Simulation summary

Formula & Case & Theory & Remark & Si 2p CLS vs. the average BE inside defect-free Si [eV] & Si 2p ΔBE (initial-state part, ref. mean BE inside the Si without the defect) [eV] & Final-state component of the Si 2p CLS (vs. defect-free Si interior average) [eV] \\
\hline
SiO$_2$-on-silicon system with (001) substrate orientation & Si atom (bonded to 1 F at 1.58 Å and 3 O at 1.60 to 1.63 Å; bonded to the added F; 1.9 Å into the amorphous SiO2 from the interface) at a regular Si-Si bond with added 2 F (charge 0; 1.1 Å into the amorphous SiO2 from the interface) in a stack & PBEsol ΔSCF on HSE06 geometries & atoms' shifts narrowly missed their lab check; one small model of the interface; atoms move off their sites; the frozen core made Si's shifts 12% too large in test molecules; includes this model's interface dipole & 3.85 & 1.74 & 2.11 \\